Task: estimate the HSEsol result for the Al_Sn–Sb_Sn center in rutile SnO2 (ground-state structure at each charge state q) (remark: the supercell may bias an open shell's anisotropy; not checked against measurements).
Answer: slope of defect formation energy vs. (001) biaxial tensile strain, charge state +1, Fermi level at VBM 134 meV/%, strain derivative of the defect formation energy for uniaxial stress along [100] (tensile strain positive), charge state +1, EF at the VBM, minimum over defect orientations 24 meV/% and max ∂E_form/∂ε for [100] uniaxial stress, tension positive, maximum taken over orientations, charge state q = +1, εF = VBM 29 meV/%